Computed values

HSE06-D3(BJ) predicts that the band of the antisymmetric Si-O stretch of O bonded to two Si (one mode per cell) at the reacting site after the step O-H* + SiMe3(NMe2) → O-SiMe3* + HNMe2 on α-quartz SiO₂(101̄0) with 7.6 vicinal SiOH/nm² (cell area 1.3 nm²) (remark: not checked against measurements; the product may have lower forms) has an infrared intensity (per cell, field normal to the surface) of 210 km/mol.